compound, symmetry, system, experiment, functional, remark, result
MgSiO3 post-perovskite, #63, "magnesium-site tantalum, 1 in 12", "undoped MgSiO3 (enstatite, Pbca): band gap = 8.8 eV (300 K, normal-incidence specular reflectance)", HSE, -, calculated max. energy gap near EF 4.724 eV; calculated energy of the lowest unoccupied state relative to the highest occupied state 1.601 eV; total spin magnetic moment of the cell 1 μ_B; highest spin magnetic moment among all atomic sites 0.518 μ_B
trigonal TiPt4S10, #164, "neutral sulfur vacancy (site 4 of 5), 45-atom cell", -, PBE0, -, calculated max. energy gap near EF 1.001 eV; calculated energy of the lowest unoccupied state relative to the highest occupied state 1.001 eV
monoclinic ordered Cd0.75Zn0.25S, #6, "neutral cadmium vacancy (site 2 of 6), 32-atom cell", -, HSE, -, calculated max. energy gap near EF 1.785 eV; calculated energy of the lowest unoccupied state relative to the highest occupied state 0.000 eV; highest spin magnetic moment among all atomic sites 0.364 μ_B
tetragonal Ta2VO6, #136, "tantalum-site lutetium, 1 in 8", -, PBE0, not the ground state; doubtful, calculated max. energy gap near EF 1.650 eV
rhombohedral CuGaSi2O6, #146, -, -, HSE, doubtful, calculated max. energy gap near EF 2.432 eV
hexagonal LiF2H, #194, -, -, HSE, -, calculated max. energy gap near EF 10.60 eV; calculated energy of the lowest unoccupied state relative to the highest occupied state 10.60 eV
orthorhombic Al8P6AsSb, #38, -, -, HSE, -, calculated max. energy gap near EF 1.532 eV; calculated energy of the lowest unoccupied state relative to the highest occupied state 1.532 eV
orthorhombic YSeF, #62, "neutral hydrogen interstitial, 24-atom cell", -, DFT-LDA, "doubtful: the moment doesn't fit the electron count, so bands are partly filled on this k-mesh", calculated max. energy gap near EF 1.015 eV; calculated energy of the lowest unoccupied state relative to the highest occupied state 0.000 eV
monoclinic Nb2GeO6, #9, "niobium-site tantalum (site 2 of 2), 1 in 8", -, HSE, -, calculated max. energy gap near EF 2.880 eV; calculated energy of the lowest unoccupied state relative to the highest occupied state 2.880 eV
tetragonal Cs2HfBrI5, #107, "bromine-site sulfur, 1 in 4", -, r2SCAN+rVV10, -, calculated max. energy gap near EF 2.391 eV; calculated energy of the lowest unoccupied state relative to the highest occupied state 0.000 eV
orthorhombic TiVO4, #29, "vanadium-site antimony, 1 in 8", -, HSE, "doubtful: the cells may differ in a second way, such as a distortion that only some of them made, so their differences needn't come from the stated change", calculated max. energy gap near EF 1.903 eV; calculated energy of the lowest unoccupied state relative to the highest occupied state 1.903 eV
Mg2Cd4SeTe5, P3m1, "I substituting for Te (site 1 of 5), 1 in 15", -, TPSSh, -, calculated max. energy gap near EF 0.923 eV; calculated energy of the lowest unoccupied state relative to the highest occupied state 0.000 eV
monoclinic ordered In0.6Al0.4Sb, #8, "neutral indium-on-aluminum antisite defect (site 1 of 2), 30-atom cell", -, PBE0, -, calculated max. energy gap near EF 1.531 eV; calculated energy of the lowest unoccupied state relative to the highest occupied state 1.531 eV
monoclinic H6AlO4I, #15, -, -, HSE, -, calculated max. energy gap near EF 5.375 eV; calculated energy of the lowest unoccupied state relative to the highest occupied state 5.375 eV
cubic Cs2RbAsF6, #225, "arsenic-site silicon, 1 in 4", -, DFT-LDA, -, calculated max. energy gap near EF 4.280 eV; calculated energy of the lowest unoccupied state relative to the highest occupied state 0.000 eV
tetragonal Na3SbS4, P-421c, "neutral Sb vacancy, 32-atom cell", -, r²SCAN, -, calculated max. energy gap near EF 0.708 eV; calculated energy of the lowest unoccupied state relative to the highest occupied state 0.708 eV